Simulation summary

[optB88-vdW//rev-vdW-DF2] MoF6* on NH-precovered Mo(321), 10.8 NH nm⁻², periodic surface cell of 1.11 square nanometres (remark: the same calculation in rev-vdW-DF2 missed its lab check on clean surfaces): adsorption energy (negative values indicate binding) = -2.76 eV
[binary-encounter-Bethe (BEB) theory on G0W0 levels//ωB97X-D3(BJ)] gaseous SeH(NiPr2), name: (diisopropylamido)hydridoselenium (remark: this method missed its lab check): maximum total electron-impact ionization cross section = 25.1 Å²